The (001) surface of In (space group Fm-3m) (9.2 Å film) was studied in DFT (LDA), where its density of states within about 0.2 eV of the Fermi level equals 0.420 states/eV per atom.
Within DFT (LDA), the (112̄0) facet of Pb₂CGe (space group R3m, no. 160) (4.9 Å thick film) (remark: doubtful) is found to have a density of states within about 0.2 eV of the Fermi level of 0.387 states/eV per atom.